Calculated properties

crystal	symmetry	case	method	result
La2Pd2O5	P42/m	-	r2SCAN meta-GGA	mean on site force constant (La) 180 N/m; mean on site force constant (Pd) 329 N/m; mean on site force constant (O) 171 N/m
monoclinic SnH5C2PO3	Cc	-	r2SCAN+rVV10 and r2SCAN	strongest infrared line 961 cm-1; strongest infrared line's intensity 764 km/mol; total infrared intensity 4148 km/mol; highest polar longitudinal frequency 3101 cm-1
monoclinic B2S4Sr	P21/c	n-type conduction	HSE06 with spin–orbit coupling	Seebeck coefficient at 600 K (doping 1e+18 per cm³) -703 μV/K; Seebeck coefficient at 600 K (doping 1e+19 per cm³) -505 μV/K; Seebeck coefficient at 600 K (doping 1e+20 per cm³) -308 μV/K; Seebeck coefficient at 600 K (doping 1e+21 per cm³) -125 μV/K
Mg14CdZnO16	Pmmm	at 600 K	r2SCAN meta-GGA	frequency below which heat is carried in 100 nm grains (50%) 118 cm-1; frequency below which heat is carried in 100 nm grains (90%) 361 cm-1